Simulation summary

| Compound | System | Method | Remark | Result |
|---|---|---|---|---|
| Ru at the grain boundary of a Σ7 (321)[-111] symmetric tilt bicrystal of fcc Cu | 1.05 solute atoms per nm² | RPBE | the same calculation in r2SCAN missed its lab check | E_seg at the most stable site (reference: most stable site in bulk Cu, negative = bound) -0.03 eV |
| Pt diffusion along the coincidence interface of Cu(111) with Ti-terminated TiN(111) | matched at 4:3 surface cells, rotated by 30°, TiN strained by -2.4% and -2.4% | RPBE | the same calculation in r2SCAN missed its lab check; an idealized interface | segregation energy referenced to the solute's lowest-energy site in bulk Cu (negative values favor segregation) -0.47 eV |